First-principles data

bare MgO(100), ordered monolayer of the carboxylic acid C13H26O2 (R-COOH → RCOO* + H*, R = dodecyl, H* on a surface anion), 3.79 molecules per nm², 1 per cell; rev-vdW-DF2; number of gauche bonds in the tails 0 per cell; mean number of bonds to the surface 2 per molecule; mean bond length from the molecule's O to the surface's Mg 2.06 Å